Computed values

## Au2CuAlTe4 (I-42m)
SCAN+rVV10 results
DOS near EF (about ±0.4 eV): 0.475 states/eV per atom

## ScZrGa4 (0 1 0) surface (Imm2), thickness t = 13.1 Å
PET-OMAD-S (machine-learned potential) results
surface formation energy: 1.54 J/m^2

## Rb3NiO2, (100) slab, around 9 angstroms thick, outermost rubidium swapped out for sodium
DFT (r2SCAN) results
workfunction: 2.45 eV

## 4H-SiC, iron dopant on a silicon site (site 2 of 2), 1 in every 16 substituted
r²SCAN+rVV10 results
substitutional energy: 3.86 eV

## CoPt2O6 (P-31m)
PET-OMat-S (machine-learned potential) results
B0: 132 GPa

## NbMnRuIr (F-43m), neutral iridium-on-manganese antisite defect, 32-atom simulation cell, with respect to the elemental phases
hybrid DFT (HSE06) results
remark: doubtful: it includes the strain energy of another functional's geometry
energy of formation: 2.22 eV

## MgVGe (1 0 0) surface (P4/nmm), thickness t = 3.8 Å
AM05 results
remark: doubtful: it includes the strain energy of another functional's geometry
surface formation energy: 1.65 J/m^2

## MgTeO4 (F-43m)
MS1 results
median energy of optical transitions: 8.981 eV

## Sc2AsS (11-20) surface (R-3m), thickness t = 3.7 Å
DFT (r2SCAN) results
workfunction: 3.33 eV

## Rh3Ni (Pmmm)
DFT (r2SCAN) results
polycrystalline transverse sound velocity: 3.370 km s⁻¹
elastic-constant Debye temperature TD: 475.9 K

## V3Mo3B4 (C2), titanium dopant on a vanadium site (6-fold site), 1 in every 9 substituted
DFT (r2SCAN) results
substitutional energy: -0.33 eV

## In4Bi3SbO8 (R-3m)
DFT-PBEsol results
remark: doubtful
DOS near EF (about ±0.4 eV): 0.190 states/eV per atom

## rock-salt HfC (Fm-3m)
DFT (LDA) results
computed bandgap: 0.00 eV

## Nb3Ru (Immm)
PET-OMat-S (machine-learned potential) results
formation energy from the elements: -0.17 eV atom⁻¹

## Ca4Ir (0 0 1) surface (I41/amd), thickness t = 4.0 Å
DFT (r2SCAN) results
mean nearest-neighbour (NN) spacing: 2.711 angstrom
slab thickness between the outermost nuclei: 3.403 angstrom
min. internuclear distance: 2.632 angstrom

## CaGeSeO6 (P312)
hybrid DFT (HSE06) results
computed smallest valence-to-conduction band gap at the same k-point: 5.284 eV

## Ba2Ag4Sn3Ge (P-4m2)
DFT-PBEsol results
lattice parameter a: 4.744 angstrom
cell parameter along the c axis: 11.14 angstrom

## Au3ZnSn3 (0001) surface (R-3), thickness t = 11.5 Å
hybrid DFT (HSE06) results
computed bandgap: 0.00 eV

## ZrTeHI, Sb substituting for Te in a sheet, 1 in 9
r²SCAN+rVV10 results
total spin magnetic moment of the cell: 1 Bohr magnetons
maximum site-projected spin moment: 0.291 Bohr magnetons

## TaCu2Zn3 (P4/mmm)
DFT (r2SCAN) results
DOS near EF (about ±0.4 eV): 0.319 states/eV per atom

## HfTiSi (Pnma), (010) surface, 3.6 Å film
optB88-vdW results
workfunction: 3.73 eV

## SbSeCl (P63mc), two-dimensional crystal, 2-layer slab
DFT (LDA) results
computed bandgap: 0.73 eV

## Ti2As (P31m), neutral arsenic vacancy (site 2 of 2), 54-atom host supercell, As-rich regime
hybrid DFT (HSE06) results
remark: doubtful: it includes the strain energy of another functional's geometry
energy of formation: 3.69 eV

## Sr2Pd2Bi3, (100) slab, ~11 Å thick, indexed on the ordered crystal's axes, outermost Bi replaced by As
DFT-PBEsol results
mean nearest-neighbour (NN) spacing: 2.791 angstrom
vertical distance between the top and bottom atoms: 8.032 angstrom
nearest-neighbor distance between a substituted site and the rest of the film: 2.465 angstrom